Computed values

1. GaN (gallium mononitride), Cd<sub>Ga</sub>-V<sub>N</sub> pair, charge 0, atom: Cd with 3 N at 2.24 Å and 3 Ga at 2.84 to 2.87 Å, part of the defect: HSE06 ΔSCF on r²SCAN geometries (remark: such values missed their lab check, which had only other elements) core-level Cd 3d binding-energy shift (relative to Cd on Ga's site at charge -1) 1.12 eV
2. CdTe (cadmium(II) telluride), V<sub>Cd</sub>-V<sub>Te</sub> pair, charge 0, atom: Cd with 3 Te at 2.76 to 2.78 Å, 3.5 Å from the defect: PBEsol ΔSCF on r²SCAN geometries (remark: such values missed their lab check, which had only other elements) core-level Cd 3d binding-energy shift (relative to the perfect crystal) 0.48 eV